Compound & System & Method & Remark & E_seg vs. substitutional solute in bulk RhAl (E_seg < 0: segregation favored) [eV] \\
\hline
Rh-substituting Ta at the [001] symmetric tilt Σ5 (310) grain boundary in CsCl-type RhAl & most open Rh substitutional site, solute coverage 1/0.84 nm⁻² & r2SCAN & not checked against measurements & -1.99 \\